r²SCAN+rVV10 gives hafnium replacing niobium (Hf_Nb) in β-niobium subcarbide [P3̄1m] (1-in-18 replacement) a DOS within ~0.4 eV of EF of 0.479 states/eV per atom. HSE06 gives a neutral magnesium vacancy (V_Mg) in tetragonal Sr₂Mg₂SiGe [P4mm] (24-atom supercell) a DOS within ~0.4 eV of EF of 0.276 states/eV per atom. HLE17 predicts that monoclinic HfTi₃Ni₃Si₅ [Pm] has a DOS within ~0.4 eV of EF of 0.730 states/eV per atom. HSE06 predicts that a neutral Si-on-Pt antisite (10-fold site) in Ca2Pt6Si3 [P31m] (33-atom cell) has a DOS within ~0.4 eV of EF of 0.332 states/eV per atom. vdW-DF3-opt1 predicts that a neutral indium vacancy (V_In) (site 1 of 4) in tetragonal SrMg₂In₉ [P4/mmm] (24-atom supercell) has a DOS within ~0.4 eV of EF of 0.461 states/eV per atom. optB88-vdW gives Ti2WMoTe8 [Pmm2] a DOS within ~0.4 eV of EF of 0.702 states/eV per atom. r2SCAN gives a neutral gold-on-palladium antisite (Au_Pd) (site 4 of 5) in tetragonal Pd₁₄AuBi [P4/mmm] (32-atom supercell) a DOS within ~0.4 eV of EF of 1.255 states/eV per atom. PBEsol predicts that sulfur replacing carbon (S_C) (site 3 of 3) in monoclinic Ti₈C₄O₃ [C2/m] (1-in-8 replacement) has a DOS within ~0.4 eV of EF of 0.454 states/eV per atom. PBEsol gives calcium replacing yttrium (Ca_Y) in monoclinic YRuCu [C2/m] (1-in-12 replacement) a DOS within ~0.4 eV of EF of 0.648 states/eV per atom. rev-vdW-DF2 gives tetragonal ScZrRh₂ [P4/mmm] a DOS within ~0.4 eV of EF of 0.760 states/eV per atom. r²SCAN+SOC gives gold replacing palladium (Au_Pd) in tetragonal SrPd₄Bi₂ [I4/mcm] (with 6.25% gold) a DOS within ~0.4 eV of EF of 0.490 states/eV per atom. MS-B86bl predicts that orthorhombic TaW₅As₆ [Amm2] has a DOS within ~0.4 eV of EF of 0.546 states/eV per atom. PBEsol gives a neutral W vacancy in Nb4W2RuCu [R-3m] (32-atom cell) a DOS within ~0.4 eV of EF of 0.644 states/eV per atom. LDA predicts that a neutral Ga-on-Pt antisite in BaPtGa3 [I4mm] (25-atom cell) has a DOS within ~0.4 eV of EF of 0.476 states/eV per atom. PBEsol predicts that monoclinic Hf₁₀Pd₅Pt [Cm] (distant pair) has a DOS within ~0.4 eV of EF of 0.763 states/eV per atom and a pair binding energy (negative = bound) of 0.010 eV. HSE06 predicts that Ga substituting for Pt (site 3 of 5) in RuPt12Pd3 [P4/mmm] (1 in 24) has a DOS within ~0.4 eV of EF of 0.969 states/eV per atom. HSE06 gives SrRu2Ga5 [C2/m] a DOS within ~0.4 eV of EF of 0.432 states/eV per atom. r²SCAN+D3(BJ)+SOC gives a neutral indium vacancy (V_In) (site 1 of 2) in tetragonal Mg₁₂PtIn₃ [P4/mmm] (32-atom supercell) a DOS within ~0.4 eV of EF of 0.401 states/eV per atom. HSE06 gives a neutral sulfur vacancy (V_S) (site 6 of 8) in trigonal ZrNb₂MoS₈ [P3m1] (36-atom supercell) (remark: doubtful: the cells may differ in a second way, such as a distortion that only some of them made, so their differences needn't come from the stated change) a DOS within ~0.4 eV of EF of 0.240 states/eV per atom and a spin polarization near EF of -38.15 %. PBEsol gives a neutral Ni vacancy in Mo2CoNi [I4/mmm] (32-atom cell) a DOS within ~0.4 eV of EF of 0.924 states/eV per atom, a spin polarization near EF of 2.08 %, a net μ_spin per cell of 2.22 Bohr magnetons and a largest atomic spin magnetic moment of 0.501 Bohr magnetons. HSE06 gives Pd substituting for Pt (site 1 of 2) in Pt4Cu3 [R3] (1 in 16) a DOS within ~0.4 eV of EF of 0.504 states/eV per atom. r2SCAN gives palladium replacing cobalt (Pd_Co) in trigonal CoNiCu₂ [P3m1] (with 11.1% palladium) a DOS within ~0.4 eV of EF of 0.698 states/eV per atom, a spin polarization near EF of -59.13 %, a net μ_spin per cell of 20.81 Bohr magnetons and a largest atomic spin magnetic moment of 1.981 Bohr magnetons. HISS predicts that silver replacing gold (Ag_Au) in cubic Au₃In₄ [I4̄3d] (1-in-12 replacement) (remark: doubtful) has a DOS within ~0.4 eV of EF of 0.233 states/eV per atom. SG4 predicts that ruthenium replacing cobalt (Ru_Co) in tetragonal TaCoAl₅ [P4/mmm] (1-in-4 replacement) has a DOS within ~0.4 eV of EF of 0.468 states/eV per atom. HSE06 predicts that a neutral copper vacancy (V_Cu) (8-fold site) in orthorhombic Sr₅Cu₃ [Fmmm] (32-atom supercell) has a DOS within ~0.4 eV of EF of 0.608 states/eV per atom. LDA predicts that orthorhombic Mo₃ReS₆Te₂ [Pmm2] has a DOS within ~0.4 eV of EF of 0.258 states/eV per atom. WC gives a neutral ruthenium vacancy (V_Ru) (next to 4 Al, 2 Nb and 2 Ti) in monoclinic Ti₂NbRu₆Al₃ [C2/m] (24-atom supercell) a DOS within ~0.4 eV of EF of 0.665 states/eV per atom. HSE06 gives monoclinic BaPt₄Pd₈ [C2/m] a DOS within ~0.4 eV of EF of 0.794 states/eV per atom. OFR2 gives tetragonal Ni₂₃AsSi₈ [P4/mmm] a DOS within ~0.4 eV of EF of 0.592 states/eV per atom. v2-sregTM predicts that nickel replacing germanium (Ni_Ge) in A15 Mo₃Ge [Pm3̄n] (with 12.5% nickel) has a DOS within ~0.4 eV of EF of 0.513 states/eV per atom. r2SCAN gives tantalum replacing vanadium (Ta_V) in 1T-vanadium disulfide (1-in-9 replacement) a DOS within ~0.4 eV of EF of 0.480 states/eV per atom, a spin polarization near EF of 77.11 %, a net μ_spin per cell of 8.968 Bohr magnetons and a largest atomic spin magnetic moment of 1.198 Bohr magnetons. PBEsol gives orthorhombic Ba₃Mg₄Au₄ [Immm] a DOS within ~0.4 eV of EF of 0.549 states/eV per atom.